CsCl-type CoSi (space group Pm3̄m), substitutional nickel on the cobalt site (Ni_Co), 1 in 16
functional: GGA-PBE
lattice constant a: 2.787 Å
avg. dopant–NN distance (8 neighbors): 2.415 Å
per-atom volume change ΔV/V0: 0.229 %

Sr₂ZnP₂ (space group C2/c), substitutional silicon on the phosphorus site (Si_P), 1 in 12
functional: GGA-PBE
lattice constant a: 9.026 Å
b-axis lattice constant: 12.57 Å
lattice constant c: 6.245 Å
avg. dopant–NN distance (2 neighbors): 2.496 Å
per-atom volume change ΔV/V0: 0.832 %

PtCu2 (space group Immm), Ni substituting for Pt, 11.1% Ni
functional: GGA-PBE
lattice constant a: 2.716 Å
b-axis lattice constant: 3.638 Å
lattice constant c: 7.946 Å
avg. dopant–NN distance (12 neighbors): 2.609 Å
per-atom volume change ΔV/V0: -1.401 %

HfZrBr₃Cl₃ (space group P31m), substitutional selenium on the chlorine site (Se_Cl), 16.7% Se
functional: PBE+D3(BJ)
lattice constant a: 6.594 Å
lattice constant c: 6.154 Å
avg. dopant–NN distance (2 neighbors): 2.550 Å
per-atom volume change ΔV/V0: 1.117 %